{"compound": "KAuF4", "space_group": "I4/mcm", "system": "neutral F interstitial, 24-atom cell", "method": "optB88-vdW", "net spin moment of the cell [μB]": 1, "largest spin moment on one atom [μB]": 0.372}